m-hafnium oxide, substitutional lanthanum impurity at the hafnium site adjacent to a substitutional carbon impurity at the oxygen site | r2SCAN meta-GGA | binding energy (positive if they attract) (C_O(+4) + La_Hf(-1) → C_O–La_Hf(+3)): 1.81 eV | binding energy (positive if they attract) (C_O(+3) + La_Hf(-1) → C_O–La_Hf(+2)): 1.35 eV | binding energy (positive if they attract) (C_O(+1) + La_Hf(-1) → C_O–La_Hf(0)): 0.96 eV | binding energy (positive if they attract) (C_O(0) + La_Hf(-1) → C_O–La_Hf(-1)): 0.77 eV | binding energy (positive if they attract) (C_O(-1) + La_Hf(-1) → C_O–La_Hf(-2)): -0.01 eV | binding energy (positive if they attract) (C_O(-2) + La_Hf(-1) → C_O–La_Hf(-3)): -0.88 eV
beta-silicon nitride, oxygen in an interstitial position adjacent to a substitutional hafnium impurity at the silicon site | r2SCAN meta-GGA (remark: the host may rearrange around O_i(-2)) | binding energy (positive if they attract) (Hf_Si(0) + O_i(-2) → Hf_Si–O_i(-2)): 1.31 eV
corundum (alumina), missing aluminum atom adjacent to a substitutional yttrium impurity at the aluminum site | r2SCAN meta-GGA (remark: Y_Al–v_Al can rearrange into a lower defect; v_Al can rearrange into a lower defect) | binding energy (positive if they attract) (Y_Al(0) + v_Al(0) → Y_Al–v_Al(0)): 0.57 eV | binding energy (positive if they attract) (Y_Al(0) + v_Al(-1) → Y_Al–v_Al(-1)): 0.72 eV | binding energy (positive if they attract) (Y_Al(0) + v_Al(-3) → Y_Al–v_Al(-3)): 0.69 eV
HZO in Pc, monoclinic, substitutional silicon impurity at the hafnium site adjacent to a substitutional lanthanum impurity at the zirconium site, alloy in an ordered configuration | HSE06 hybrid DFT (remark: the host may rearrange around La_Zr–Si_Hf(+1)) | binding energy (positive if they attract) (La_Zr(0) + Si_Hf(+1) → La_Zr–Si_Hf(+1)): 0.89 eV